First-principles data

Fe11O12 in P-1, double counting: fixed, bands: pbesol, kelvin: 600, wavelength: 633 / PBEsol+DMFT at 600 K with no U on the anions and a fixed double counting (remark: as a metal, which may be false) / band gap in the paramagnetic state (DMFT optics): 0.0 eV / R(633 nm) from DMFT: 25 % / DMFT optical conductivity integrated up to 0.5 eV, normalized to the band-structure value: 11 % / solar absorptivity of the planar metal surface from dynamical mean-field theory: 73 % / DMFT-calculated visible light transmission (VLT) through a 10 nm metal layer: 60 %
Ge1 Mn1 Pd1 in P-62m, double counting: fixed, kelvin: 600, wavelength: 633 / r²SCAN+DMFT at 600 K with a fixed double counting / band gap in the paramagnetic state (DMFT optics): 0.0 eV / R(633 nm) from DMFT: 57 % / DMFT-calculated linear absorption coefficient for 633 nm light: 68.1 per μm / DMFT optical conductivity integrated up to 0.5 eV, normalized to the band-structure value: 121 % / solar absorptivity of the planar metal surface from dynamical mean-field theory: 41 % / DMFT-calculated visible light transmission (VLT) through a 10 nm metal layer: 24 %
Fe1 La2 Mn3 Si4 in P-4m2, j: 0.55, double counting: fixed, bands: r2scan, kelvin: 600, wavelength: 5000 / r²SCAN+DMFT at 600 K with J = 0.55 eV and a fixed double counting / band gap in the paramagnetic state (DMFT optics): 0.0 eV / R(5000 nm) from DMFT: 81 % / DMFT-calculated linear absorption coefficient for 5000 nm light: 23.6 per μm / DMFT optical conductivity integrated up to 0.5 eV, normalized to the band-structure value: 74 % / solar absorptivity of the planar metal surface from dynamical mean-field theory: 49 % / DMFT-calculated visible light transmission (VLT) through a 10 nm metal layer: 29 %
LaYMn4Si4 in P4/mmm, double counting: fixed, bands: r2scan, kelvin: 600, wavelength: 730 / r²SCAN+DMFT at 600 K with a fixed double counting / band gap in the paramagnetic state (DMFT optics): 0.0 eV / R(730 nm) from DMFT: 51 % / DMFT-calculated linear absorption coefficient for 730 nm light: 49.7 per μm / DMFT optical conductivity integrated up to 0.5 eV, normalized to the band-structure value: 59 % / solar absorptivity of the planar metal surface from dynamical mean-field theory: 48 % / DMFT-calculated visible light transmission (VLT) through a 10 nm metal layer: 29 %
Co9 Si2 Y1 in I4₁/amd, double counting: fixed, kelvin: 600, wavelength: 450 / r²SCAN+DMFT at 600 K with a fixed double counting / band gap in the paramagnetic state (DMFT optics): 0.0 eV / R(450 nm) from DMFT: 57 % / DMFT-calculated linear absorption coefficient for 450 nm light: 87.0 per μm / DMFT optical conductivity integrated up to 0.5 eV, normalized to the band-structure value: 93 % / solar absorptivity of the planar metal surface from dynamical mean-field theory: 34 % / DMFT-calculated visible light transmission (VLT) through a 10 nm metal layer: 22 %
Fe1 Mg1 Mn1 in Amm2, double counting: fixed, bands: r2scan, kelvin: 600, wavelength: 5000 / r²SCAN+DMFT at 600 K with a fixed double counting / band gap in the paramagnetic state (DMFT optics): 0.0 eV / R(5000 nm) from DMFT: 83 % / DMFT-calculated linear absorption coefficient for 5000 nm light: 27.0 per μm / DMFT optical conductivity integrated up to 0.5 eV, normalized to the band-structure value: 65 % / flat-surface solar absorptivity calculated by DMFT: 36.2 % / DMFT-calculated visible light transmission (VLT) through a 10 nm metal layer: 23 %
Co2 Ge2 La2 N1 in C2/m, double counting: fixed, bands: r2scan, kelvin: 600, wavelength: 5000 / r²SCAN+DMFT at 600 K with no U on the anions and a fixed double counting / band gap in the paramagnetic state (DMFT optics): 0.0 eV / R(5000 nm) from DMFT: 86 % / DMFT-calculated linear absorption coefficient for 5000 nm light: 27.4 per μm / DMFT optical conductivity integrated up to 0.5 eV, normalized to the band-structure value: 93 % / flat-surface solar absorptivity calculated by DMFT: 48.9 % / DMFT-calculated visible light transmission (VLT) through a 10 nm metal layer: 31 %